DFT results

We ran rev-vdW-DF2 on V2Sn [I4/mmm] (remark: without LO-TO splitting) and found that its highest-frequency Γ mode without LO–TO splitting is 269 1/cm.